{"compound": "Ga2AlN3", "space_group": "P3m1", "system": "+1% biaxial strain in the (11-20) plane", "method": "PBEsol", "cell parameter a [Å]": 3.177, "c lattice constant [Å]": 15.53, "ρ_calc [g cm⁻³]": 5.142, "⟨d_NN⟩ [Å]": 1.927, "shortest bond length from Ga to its first coordination sphere [Å]": 1.940, "distance from gallium to the furthest atom in its first coordination sphere [Å]": 1.973}
{"compound": "TiSiO4", "space_group": "F-43m", "system": "on the lattice of GeSiO4", "method": "PBE", "CBM effective mass [m0]": 3.09}
{"compound": "Fe2SbPSe6", "system": "atomically thin sheet", "method": "r2SCAN+rVV10", "remark": "doubtful", "ionization potential [eV]": 4.55}
{"compound": "BiBa2ScO6", "space_group": "P4/mmm", "method": "r2SCAN", "formation enthalpy [eV/atom]": -2.65}